Simulation summary

Within HISS, the (010) surface of Y6CuSe3S2 (space group C2/m) (17.8 Å film) (remark: doubtful: it includes the strain energy of another functional's geometry) is found to have a surface energy of 1.0 J/m2.
monoclinic HfZn3AlGa2 (space group C2/m, monoclinic) was studied in r2SCAN, where its density equals 7.241 g/cm³, its mean distance to the nearest neighbour equals 2.749 Å, its lattice constant a equals 9.491 Å, its lattice constant b equals 5.556 Å, its lattice constant c equals 5.695 Å and its β of the conventional cell equals 124.3 °.